Simulation summary

PBE run on bcc wolfram, biaxial ε∥ = +2%, (001) plane finished: density of states N(E) averaged over approximately EF ± 0.2 eV = 0.457 states/eV per atom, mean Fermi velocity ⟨vF⟩ = 7.965 10⁵ m/s, half-trace of the in-plane stress tensor (compression negative) = 10.29 GPa
PBEsol run on Ga2In3Sb5 (R3m), biaxial ε∥ = -1%, (0001) plane finished: density of states N(E) averaged over approximately EF ± 0.2 eV = 0.032 states/eV per atom, E(ε) − E(0) = 1.963 meV/atom, half-trace of the in-plane stress tensor (compression negative) = -0.966 GPa
AM05 run on vanadium(IV) selenide, 2D sheet (remark: doubtful) finished: density of states N(E) averaged over approximately EF ± 0.2 eV = 0.643 states/eV per atom, maximum local spin moment = 0.416 μB
PBEsol run on WSiC2 (I-42d), +2% biaxial strain in (001), no Poisson relaxation finished: density of states N(E) averaged over approximately EF ± 0.2 eV = 0.678 states/eV per atom, half-trace of the in-plane stress tensor (compression negative) = 9.878 GPa
RPBE run on Al6NbTi (C2/m) finished: density of states N(E) averaged over approximately EF ± 0.2 eV = 0.328 states/eV per atom
PBEsol run on Ge2Ga2Te5 (P-3m1), biaxial ε∥ = -1.6%, (0001) plane (remark: doubtful) finished: density of states N(E) averaged over approximately EF ± 0.2 eV = 0.408 states/eV per atom
PBE run on In3Ag5Cu2 (Pm), +3% biaxial strain in (001), no Poisson relaxation finished: density of states N(E) averaged over approximately EF ± 0.2 eV = 0.344 states/eV per atom, E(ε) − E(0) = 13.01 meV/atom, half-trace of the in-plane stress tensor (compression negative) = 3.297 GPa
PBEsol run on HgSrBaAs2 (P3m1) (remark: doubtful) finished: density of states N(E) averaged over approximately EF ± 0.2 eV = 0.105 states/eV per atom
PBE+D3(BJ) run on cadmium tin diphosphide (R3m), under uniaxial strain of -2.4% in the [1-100] direction finished: density of states N(E) averaged over approximately EF ± 0.2 eV = 0.124 states/eV per atom
PBEsol run on wurtzite GaBi (P63mc) (remark: doubtful) finished: density of states N(E) averaged over approximately EF ± 0.2 eV = 0.065 states/eV per atom
LDA run on hafnium(III) nitride (P6_3/mmc) finished: density of states N(E) averaged over approximately EF ± 0.2 eV = 0.345 states/eV per atom
LDA run on AuCoC2 (Amm2) finished: density of states N(E) averaged over approximately EF ± 0.2 eV = 1.050 states/eV per atom, mean Fermi velocity ⟨vF⟩ = 2.457 10⁵ m/s, spin polarization P close to the Fermi level = -68.31 %, maximum local spin moment = 1.511 μB
PBEsol run on LaHg (Pm-3m), on the lattice of LaZn finished: density of states N(E) averaged over approximately EF ± 0.2 eV = 1.159 states/eV per atom, mean Fermi velocity ⟨vF⟩ = 4.445 10⁵ m/s
LDA run on Mn3PtAu2Sb3 (P3m1) finished: density of states N(E) averaged over approximately EF ± 0.2 eV = 0.345 states/eV per atom, spin polarization P close to the Fermi level = -5.51 %, maximum local spin moment = 4.310 μB
PBE run on CuSi3 (P-6m2) (remark: doubtful) finished: density of states N(E) averaged over approximately EF ± 0.2 eV = 0.365 states/eV per atom, mean Fermi velocity ⟨vF⟩ = 9.981 10⁵ m/s
r2SCAN run on L12 LaSn3 (Pm-3m), +2.25% uniaxial strain along [001] (remark: doubtful) finished: density of states N(E) averaged over approximately EF ± 0.2 eV = 0.570 states/eV per atom, mean Fermi velocity ⟨vF⟩ = 6.442 10⁵ m/s
PBEsol run on NiCoHfSi2 (I-4m2), biaxial ε∥ = +0.75%, (100) plane finished: density of states N(E) averaged over approximately EF ± 0.2 eV = 0.709 states/eV per atom, spin polarization P close to the Fermi level = 5.94 %, maximum local spin moment = 0.248 μB, E(ε) − E(0) = 1.423 meV/atom, half-trace of the in-plane stress tensor (compression negative) = 2.305 GPa
LDA run on SnV4Ge5 (I-4) finished: density of states N(E) averaged over approximately EF ± 0.2 eV = 0.953 states/eV per atom
PBEsol run on BaSb2 (P21/m), +3% uniaxial strain along [010] (remark: doubtful) finished: density of states N(E) averaged over approximately EF ± 0.2 eV = 0.183 states/eV per atom
PBEsol+D3(BJ) run on 3R-CaSi2 (R-3m), started as R-3m (form 1) finished: density of states N(E) averaged over approximately EF ± 0.2 eV = 0.253 states/eV per atom, mean Fermi velocity ⟨vF⟩ = 4.058 10⁵ m/s
PBEsol run on FeCo2PdNi4 (P-4m2) finished: density of states N(E) averaged over approximately EF ± 0.2 eV = 1.105 states/eV per atom, spin polarization P close to the Fermi level = -70.02 %, maximum local spin moment = 2.638 μB
AM05 run on NiPdSi2 (P21) finished: density of states N(E) averaged over approximately EF ± 0.2 eV = 0.295 states/eV per atom
RPBE+SOC run on Ti3Se4Te2, sheet finished: density of states N(E) averaged over approximately EF ± 0.2 eV = 0.394 states/eV per atom
PBEsol run on Al4Ni2NbTa (Cm) finished: density of states N(E) averaged over approximately EF ± 0.2 eV = 0.754 states/eV per atom